Simulation summary

[DFT-PBEsol] ScHfAu4 (space group C2/m): volume = 17.9 Å³/atom
[DFT-HSE06] 6H-BaRuO3: density of states within about 0.4 eV of the Fermi level = 0.353 states/eV per atom
[WC] L12 Pt3Sn (space group Pm-3m), Re substituting for Sn, 1 in 8 (remark: doubtful): net spin moment of the cell = 2.026 μB
[DFT-r2SCAN] FeB (space group Cmcm), cobalt replacing iron (Co_Fe), site fraction 1/12: lattice constant a = 2.903 Å, lattice constant b = 7.575 Å, lattice constant c = 2.925 Å, mean distance from the doped site to its 7 nearest neighbours = 2.133 Å, change in volume per atom = -0.224 %
[DFT-PBEsol] Ti4CuGa5(101) slab (space group P4/m), 13.1 Å slab: work function = 3.92 eV
[DFT-PBEsol] Ba2CuZn(10-11) slab (space group P63/mmc), 11.2 Å slab: work function = 2.31 eV
[DFT-PBEsol] Sn2TiO4 (space group P42/mbc), Hf substituting for Sn, 1 in 8 (remark: doubtful): substitution energy = -1.86 eV
[DFT-PBEsol] NpCuPO(100) slab (space group P4/nmm), 7.4 Å slab: mean distance to the nearest neighbour = 2.214 Å, distance between the film's outermost nuclei = 5.824 Å, shortest distance between two atoms = 2.120 Å
[DFT (LDA)] CsK2Br3 (space group P-3m1): mean electron mass = 0.36 m_e
[DFT-r2SCAN] V5Cr4Ni(101) slab (space group P4/mmm), 8.5 Å slab: mean distance to the nearest neighbour = 2.355 Å, distance between the film's outermost nuclei = 7.576 Å, shortest distance between two atoms = 2.217 Å
[DFT-PBEsol] PdZn5(010) slab (space group Cmmm), 5.8 Å slab: surface energy = 1.29 J/m2
[DFT-HSE06] Ca2AuO2Br(11-20) slab (space group R-3m), 7.5 Å slab: ionization energy = 5.18 eV